DFT results

fifth transition state in the aqueous cleavage of the Ge-N bond of GeF3-NHGe(OH)3 (a cluster model of the oxidised surface of a nitride of Ge) by HF, 3 further explicit waters, etchant at 1 mol/L, associative path; at this point: Ge-N breaks
functional: B3LYP-D4/C-PCM
internuclear distance of the scissile Ge–N bond to the leaving group: 3.418 Å
magnitude of the imaginary wavenumber: 54 cm⁻¹

the fifth intermediate in the aqueous cleavage of the Ge-N bond of GeF3-NHGe(OH)3 (a cluster model of the oxidised surface of a nitride of Ge) by H2O2 (keeping its O-O bond), 3 further explicit waters, etchant at 1 mol/L, associative path; at this point: adduct
functional: B3LYP-D4/C-PCM
internuclear distance of the scissile Ge–N bond to the leaving group: 2.063 Å

first intermediate in the aqueous cleavage of the Ge-N bond of GeF3-NH2 (a cluster model of the oxidised surface of a nitride of Ge) by acid hydrolysis with H3O⁺, 3 further explicit waters, etchant at 1 mol/L, associative path; at this point: adduct
functional: B3LYP-D4/C-PCM
internuclear distance of the scissile Ge–N bond to the leaving group: 1.835 Å
Ge–O bond distance (new bond): 2.026 Å
new bond–leaving group bond angle: 88 deg

second intermediate in the aqueous cleavage of the Ge-N bond of GeF3-NHGe(OH)3 (a cluster model of the oxidised surface of a nitride of Ge) by H3PO4, 3 further explicit waters, etchant at 1 mol/L, associative path; at this point: adduct
functional: B3LYP-D4/C-PCM
internuclear distance of the scissile Ge–N bond to the leaving group: 1.947 Å
Ge–O bond distance (new bond): 1.780 Å
new bond–leaving group bond angle: 119 deg